DFT results

At the PBEsol0 level, a neutral Ge-on-Si antisite defect (Ge_Si) (site 2 of 6) in Ge5 Si6 Sn1 (space group P3m1) (periodic cell with 36 atoms) shows a computed largest eigenvalue gap in the neighborhood of the Fermi level of 1.382 eV and a computed E_LUMO − E_HOMO of 1.382 eV. At the AM05 level, MnP-type PdGe shows a density of states within about 0.4 eV of the Fermi energy of 0.277 states/eV per atom. At the r2SCAN meta-GGA level, the (010) face of As1 Cr1 (space group Pnma) (3.6 Å slab) shows a magnetic moment per atom of 1.50 μB per atom. According to PET-MAD-S 1.6 (machine-learned potential), the (100) face of Ba1 Cd1 F1 Sb1 (space group P4/nmm) (4.6 Å slab) has a surface energy per unit area of 0.55 J m⁻². At the revPBE level, F substituting for O (site 8 of 8) in VS2O8 (space group R3) (1 in 24) shows a total spin magnetic moment of the cell of 4 μ_B and a largest atomic spin magnetic moment of 1.674 μ_B. At the DFT-LDA level, the (11-20) face of C2 Mg1 Y2 (space group P-6m2) (5.6 Å slab) (remark: doubtful: it includes the strain energy of another functional's geometry) shows a surface energy per unit area of 1.43 J m⁻². At the GGA-PBEsol level, the (001) face of wolframite NiWO4 (7.4 Å slab) shows an ionisation energy of 6.29 eV. According to DFT-LDA, a sheet of MoSeTe (space group P63mc) (2 layers) has a computed band gap of 0.79 eV. According to GGA-PBE, substitutional Ta on the Re site (Ta_Re) in Mo1 O6 Re1 (space group P4/nmm) (substituted fraction x = 1/4) (remark: doubtful) has an energy of substitution of -3.34 eV. At the PBE+D3(BJ) level, a sheet of Nb1 S3 Se1 Sn1 (space group Pm) (layer count 1) shows a mean nearest-neighbour distance of 2.493 Å, a thickness between the outermost atoms of 3.088 Å, a unit-cell parameter a of 3.546 Å and a unit-cell edge length b of 6.541 Å. At the GGA-PBE level, Ge2 O15 P1 Sn6 (space group Pmm2) shows a largest atomic spin magnetic moment of 0.348 μ_B. At the r2SCAN meta-GGA level, substitutional Bi on the Pb site (Bi_Pb) in I3 Pb1 Tl1 (space group Cmcm) (substituted fraction x = 1/6) shows a unit-cell parameter a of 4.649 Å, a unit-cell edge length b of 15.12 Å, a lattice parameter c of 12.15 Å, an average bond length at the dopant site (6 nearest neighbors) of 3.200 Å and a relative variation of the volume per atom of 0.543 %. According to DFT-LDA, Ni2 Si2 Y1 (space group I4/mmm) has a density of states within about 0.2 eV of the Fermi energy of 0.597 states/eV per atom. At the PBE+D3 level, monoclinic Ga2O3 shows a computed direct gap Eg,dir of 2.336 eV. Experimentally, it has a smallest direct gap of 4.76 eV (β, monoclinic). At the HSE06+D3(BJ) level, substitutional Sb on the Te site (Sb_Te) in ordered Cd0.5Zn0.5S0.75Te0.25 (space group P3m1) (substituted fraction x = 1/4) (remark: doubtful) shows a total spin magnetic moment of the cell of 0.005 μ_B and a largest atomic spin magnetic moment of 0.002 μ_B. At the SevenNet-l3i5 (machine-learned potential) level, a neutral missing P atom (v_P) (site 1 of 2) in B1 P1 (space group P-6m2) (P-rich case, periodic cell with 36 atoms) (remark: doubtful: it includes the strain energy of another functional's geometry) shows a formation enthalpy of 6.15 eV. At the GGA-PBE level, the (001) face of β-InGaO3 (11.8 Å slab) shows an EA of 5.95 eV. According to GGA-PBEsol, substitutional B on the Si site (B_Si) in 3C-SiC (space group F-43m) (substituted fraction x = 1/16) has a unit-cell parameter a of 4.328 Å, an average bond length at the dopant site (4 nearest neighbors) of 1.741 Å and a relative variation of the volume per atom of -2.105 %. According to GGA-PBEsol, the (110) face of L10 PtNi (5.7 Å slab) has a mean nearest-neighbour distance of 2.550 Å, a vertical distance between the film's topmost and bottommost nuclei of 3.727 Å and a minimum nearest-neighbour distance of 2.528 Å. According to r2SCAN+D4, the (10-10) face of wurtzite AlAs (space group P6_3mc) (6.9 Å slab) has a computed band gap of 1.87 eV. As measured, bulk AlAs (zincblende, F-43m) has a band gap of 2.15 eV (300 K, indirect). According to r2SCAN+SOC, substitutional Ta on the Nb site (Ta_Nb) in Nb1 P1 (space group I4_1md) (substituted fraction x = 1/18) (remark: doubtful: it includes the strain energy of another functional's geometry) has an energy of substitution of 0.17 eV. According to GGA-PBEsol, Bi2 Ge2 S5 (space group Cm) has a ΔEf of -0.31 eV/atom. At the SevenNet-0 (machine-learned potential) level, Ni3SnPbS2 (space group R-3m) shows a B0 of 55 GPa. According to GGA-PBE, ordered W0.75Mo0.25Si2 (space group P2/m) has a unit-cell parameter a of 4.546 Å, a unit-cell edge length b of 4.561 Å and a lattice parameter c of 7.891 Å.